Ga5InN4As2 (P3m1) was studied in DFT-r2SCAN, where its density of states within about 0.4 eV of the Fermi level equals 0.118 states/eV per atom.
Within LAK, Zn6B2C3O3 (Pmm2) is found to have a density of states within about 0.4 eV of the Fermi level of 0.168 states/eV per atom.
Within DFT (LDA), monoclinic ordered Hf<sub>0.5</sub>Ti<sub>0.5</sub>N (Cm, No. 8) is found to have a density of states within about 0.4 eV of the Fermi level of 0.390 states/eV per atom.
Within DFT-PBE, hexagonal MoHfN<sub>2</sub> (P-6, No. 174) (+1% [0001] uniaxial strain) is found to have a density of states within about 0.4 eV of the Fermi level of 0.200 states/eV per atom, an energy relative to the unstrained cell of 1.794 meV/atom and a uniaxial stress, positive in tension of 4.871 GPa.